Calculated properties

Within CCSD(T)//ωB97X-D3(BJ), the gas-phase dissociative electron attachment e⁻ + SnMe3(NCO) → SnMe3⁻ + NCO (remark: not checked against measurements) is found to have a thermochemical threshold Eth(0 K) of 2.65 eV.
Within CCSD(T)//ωB97X-D3(BJ), the SbCl2(py)⁺ + Cl + 2 e⁻ channel of gas-phase electron-impact ionization of SbCl3(py) (py: pyridine) (remark: not checked against measurements) is found to have a thermochemical threshold Eth(0 K) of 9.38 eV.
Within CCSD(T)//ωB97X-D3(BJ), the gas-phase dissociative ionization e⁻ + SbMe2(OSiMe3) → SbMe2⁺ + OSiMe3 + 2 e⁻ (remark: not checked against measurements) is found to have a thermochemical threshold Eth(0 K) of 11.33 eV.
Within ωB97M-V//ωB97X-D3(BJ), the gas-phase ion-pair formation e⁻ + ScPhCl2 → ScCl2⁺ + Ph⁻ + e⁻ (remark: not checked against measurements) is found to have a thermochemical threshold Eth(0 K) of 9.47 eV.